- BPt$_{2}$Y (space group P6$_{2}$22, hexagonal): DFT (r2SCAN) formation energy from the elements -1.10 eV per atom